r2SCAN predicts that Mg3Pd12Sb (P4/mmm) has a calculated VBM–CBM gap of 0.00 eV.
HSE06 predicts that AlGaMnSe4 (I-4) has a calculated VBM–CBM gap of 3.11 eV.
r2SCAN predicts that CaInLiN2 (P21/c) has a calculated VBM–CBM gap of 1.44 eV.
HSE06 gives At2Er2Si (P-3m1) (remark: 4f levels left out) a calculated VBM–CBM gap of 0.36 eV.